- Ba6Ga2O in P21/c, element: H: the filling of voids (r²SCAN) hydrogen atoms accommodated per host formula unit 1